Simulation summary

LaCePt2In6 (Amm2) was studied in DFT (PBEsol) (remark: doubtful: the cell and its end members may not have kept one structure), where its energy of mixing ΔE_mix (reference states: LaPtIn3 and CePtIn3, both in space group I4mm) equals -0.150 meV per atom.